First-principles data

YNbCo2Ge2Si2 (Immm, orthorhombic) by r²SCAN → volumetric mass density 6.77 g/cm^3, crystal binding energy relative to isolated atoms 5.25 eV per atom, electronic DOS g(E_F) 0.451 per eV per atom